First-principles data

Q: What does DFT-r2SCAN give for diffusion of the interstitial H along the Σ3 (112)[1-10] symmetric tilt grain boundary in CsCl-type RuAl (remark: not checked against measurements)?
A: The E_seg relative to the same defect in bulk RuAl (negative = bound) is -0.28 eV.